{"formula": "hexagonal LuCo3B2", "sg": "P6/mmm", "xc": "r²SCAN+D4", "magnetic moment [μ_B/atom]": 0.05}
{"formula": "CdCl2-type CoCl2", "xc": "RPBE", "remark": "it relaxed far from the starting structure", "magnetic moment [μ_B/atom]": 1.00}
{"formula": "hauerite (MnS2)", "xc": "rev-vdW-DF2", "magnetic moment [μ_B/atom]": 0.33}
{"formula": "zircon-type YbPO4", "xc": "vdW-DF2", "magnetic moment [μ_B/atom]": 0.17}